We ran r2SCAN on lanthanum-doped Hf<sub>0.5</sub>Zr<sub>0.5</sub>O<sub>2</sub> in the polar Pca2_1 phase, La on 6.25% of cation sites with compensating V_O on 1.56% of O sites (biaxially strained (-1%) (001) film, one Hf<sub>15</sub>Zr<sub>15</sub>La<sub>2</sub>O<sub>63</sub> special quasi-random supercell, monodomain state, direction 1 the long axis and direction 3 the polar axis, with P measured from fluorite) (remark: not checked against measurements) and found that its elastic constant C11 is 376 GPa, its elastic constant C22 is 367 GPa, its elastic constant C33 is 383 GPa, its elastic constant C23 is 132 GPa, its elastic constant C13 is 119 GPa and its elastic constant C12 is 153 GPa.